Calculated properties

2H-BaCoO3 (P63/mmc), Sr substituting for Ba, 25% Sr by DFT (LDA) (remark: doubtful: the cells may differ in a second way, such as a distortion that only some of them made, so their differences needn't come from the stated change) => density of states within about 0.4 eV of the Fermi energy 0.450 states/eV per atom
TaWSe$_{4}$, Ta-site Fe in a sheet, substituted fraction x = 1/6 by DFT-PBE (remark: doubtful) => density of states within about 0.4 eV of the Fermi energy 0.323 states/eV per atom
HfTiSe2Te2 (Pm) by DFT-r2SCAN => density of states within about 0.4 eV of the Fermi energy 0.351 states/eV per atom
SiSn (P3m1), Al substituting for Si (site 2 of 4), 25% Al by DFT-PBE => density of states within about 0.4 eV of the Fermi energy 0.212 states/eV per atom
Ba5Si3 (P4/ncc), As substituting for Si (next to 1 Si), 1 in 12 by DFT-r2SCAN => density of states within about 0.4 eV of the Fermi energy 0.474 states/eV per atom
Pd$_{4}$SnPbGe$_{2}$ (Cc) by DFT-r2SCAN => density of states within about 0.4 eV of the Fermi energy 0.271 states/eV per atom
Sc$_{6}$CdIn (P-6m2), neutral Cd-on-Sc antisite defect (site 2 of 2), 24-atom supercell by DFT-PBEsol (remark: doubtful) => density of states within about 0.4 eV of the Fermi energy 1.304 states/eV per atom
AgNiAl (I4mm) by DFT-PBE => density of states within about 0.4 eV of the Fermi energy 0.404 states/eV per atom
RuCuAl (Fmmm), neutral Ru-on-Cu antisite defect, 24-atom supercell by DFT-PBEsol => density of states within about 0.4 eV of the Fermi energy 0.616 states/eV per atom
Hf$_{2}$ZrSe$_{3}$Te$_{3}$, Te-site As (site 1 of 3) in a sheet, x_As = 11.1% by DFT-PBE => density of states within about 0.4 eV of the Fermi energy 0.189 states/eV per atom
ZrNbCN (P4/mmm), under +3.6% of biaxial strain in the (001) plane (on the ordered crystal's own axes) by DFT-PBE => density of states within about 0.4 eV of the Fermi energy 0.380 states/eV per atom
IrCo$_{2}$Ni$_{3}$Al$_{6}$ (I4/mmm) by DFT-PBE => density of states within about 0.4 eV of the Fermi energy 0.504 states/eV per atom, spin polarization near the Fermi level -8.25 %, max. atomic spin moment m$_{s}$ 0.472 μB
Nb$_{3}$S$_{4}$ (P6$_{3}$/m) by DFT-PBEsol => density of states within about 0.4 eV of the Fermi energy 0.403 states/eV per atom
A15 Ti$_{3}$Hg, neutral Ti-site vacancy, 32-atom supercell by DFT-PBE => density of states within about 0.4 eV of the Fermi energy 1.257 states/eV per atom
ordered Ta$_{0.25}$Nb$_{0.75}$N (Pmm2), neutral Nb-site vacancy (site 3 of 3), 32-atom supercell by DFT-PBEsol => density of states within about 0.4 eV of the Fermi energy 0.262 states/eV per atom
MgCu$_{3}$S$_{2}$Se$_{2}$ (P3m1), Mg-site Bi, substituted fraction x = 1/4 by DFT-PBE => density of states within about 0.4 eV of the Fermi energy 0.591 states/eV per atom
TaNbC2 (R-3m), neutral C vacancy (next to 3 Nb and 3 Ta), 32-atom cell by DFT-PBE => density of states within about 0.4 eV of the Fermi energy 0.360 states/eV per atom
TiVSi$_{4}$ (P2$_{1}$/m) by DFT-r2SCAN => density of states within about 0.4 eV of the Fermi energy 0.433 states/eV per atom
OsO$_{3}$ (osmium(VI) oxide) (Pm-3m) by DFT-PBEsol (remark: doubtful) => density of states within about 0.4 eV of the Fermi energy 0.374 states/eV per atom
W4As4IBr3 (Pm) by rev-vdW-DF2 => density of states within about 0.4 eV of the Fermi energy 0.474 states/eV per atom, energy relative to the composition-weighted average of WAsI and WAsBr in their Pm forms 7.645 meV per atom
ordered Hf$_{1.5}$Ti$_{0.5}$N (Cc), Ti-site Bi, substituted fraction x = 1/6 by DFT-PBE => density of states within about 0.4 eV of the Fermi energy 0.530 states/eV per atom
tetragonal zirconium trialuminide, neutral Zr-site vacancy, 40-atom supercell by rSCAN => density of states within about 0.4 eV of the Fermi energy 0.271 states/eV per atom
Pt$_{2}$Ni$_{3}$ (C2/m) by DFT (LDA) => density of states within about 0.4 eV of the Fermi energy 1.530 states/eV per atom, spin polarization near the Fermi level -39.34 %, max. atomic spin moment m$_{s}$ 0.670 μB
ordered NbMoS$_{0.5}$Se$_{3.5}$ (P3m1), Se-site P (site 5 of 7), substituted fraction x = 1/21 by PBE+D3(BJ) (remark: doubtful) => density of states within about 0.4 eV of the Fermi energy 0.462 states/eV per atom
PtAg (P4/mmm) by SCAN (remark: doubtful) => density of states within about 0.4 eV of the Fermi energy 0.687 states/eV per atom
W$_{3}$Ge$_{2}$Si$_{4}$ (C2/m) by rev-vdW-DF2 => density of states within about 0.4 eV of the Fermi energy 0.175 states/eV per atom
WReO$_{6}$ (Pmma), O-site F (site 5 of 5), substituted fraction x = 1/24 by DFT-PBEsol (remark: doubtful) => density of states within about 0.4 eV of the Fermi energy 0.153 states/eV per atom
Si$_{5}$PC$_{2}$ (Cm), near pair by GFN1-xTB (tight binding) => density of states within about 0.4 eV of the Fermi energy 0.096 states/eV per atom, E$_{int}$ of the pair (< 0 for attraction) -1.274 eV
RbCu$_{4}$S$_{3}$ (P4/mmm) by DFT (LDA) (remark: doubtful) => density of states within about 0.4 eV of the Fermi energy 0.430 states/eV per atom
TcNi (P4/mmm) by DFT-PBEsol => density of states within about 0.4 eV of the Fermi energy 1.170 states/eV per atom, intraband plasma frequency ω$_{p}$ (isotropic average) 7.360 eV, Drude plasma frequency for light polarized in the basal plane 7.705 eV, bare c-axis plasma frequency ω$_{p}$,c 6.616 eV, ρ$_{0λ}$ averaged over transport directions 4.535 10⁻¹⁶ Ω m², ρ$_{0λ}$ within the basal plane 4.382 10⁻¹⁶ Ω m²
HfTi3AuZn (Cm) by DFT-PBEsol => density of states within about 0.4 eV of the Fermi energy 0.741 states/eV per atom, energy relative to the composition-weighted average of Hf$_{4}$AuZn and Ti$_{4}$AuZn in their C2/m forms 16.48 meV per atom
CsRbAgBiBr$_{6}$ (P4mm) by DFT (LDA) (remark: doubtful) => density of states within about 0.4 eV of the Fermi energy 0.106 states/eV per atom